hydrolysis TS of the Zr-O bond in the ZrO2 cluster model Zr(OH)F2-OZr(OH)3, solvated in water, 3 further explicit waters, in pure water, hydrolysis; at this point: Zr-O breaks
functional: B3LYP-D4/C-PCM
Zr(central)–O(leaving) bond length: 3.224 Å
imag. freq. (abs. value): 93 cm⁻¹

transition state 1 of the Zr(OH)3-OZr(OH)3 + H2PO4⁻ reaction in water (Zr–O scission, cluster model of ZrO2), 3 further explicit waters, etchant at 1 mol/L, a path on which the metal first binds the new group; at this point: Zr-O forms and H transfer
functional: B3LYP-D4/C-PCM
Zr(central)–O(leaving) bond length: 2.155 Å
imag. freq. (abs. value): 48 cm⁻¹
r(Zr–O, forming): 3.272 Å
entering group–reaction centre–leaving group angle: 75 °

second intermediate in the aqueous cleavage of the Zr-O bond of Zr(OSiH3)2(OH)-OSiH3 (a cluster model of a silicate of Zr) by HF with H3O⁺, 3 further explicit waters, etchant at 1 mol/L, its parts already together, a path on which the metal first binds the new group; at this point: with the bond whole and a new group other than water on the metal
functional: B3LYP-D4/C-PCM
Zr(central)–O(leaving) bond length: 1.980 Å
zirconium–fluorine distance in the new bond: 1.979 Å
new bond–leaving group bond angle: 98 °

first intermediate in the aqueous cleavage of the Zr-O bond of ZrF3-OSi(OH)3 (a cluster model of a silicate of Zr) by HF with H3O⁺, 3 further explicit waters, etchant at 1 mol/L, its parts already together, a path on which the metal first binds the new group; at this point: with the bond whole and a new group other than water on the metal
functional: B3LYP-D4/C-PCM
Zr(central)–O(leaving) bond length: 2.013 Å

first intermediate in the aqueous cleavage of the Zr-O bond of Zr(OH)3-OZr(OH)3 (a cluster model of ZrO2) by acetic acid, 3 further explicit waters, etchant at 1 mol/L, a path on which the metal first binds the new group; at this point: with the bond whole and a new group other than water on the metal
functional: B3LYP-D4/C-PCM
Zr(central)–O(leaving) bond length: 2.183 Å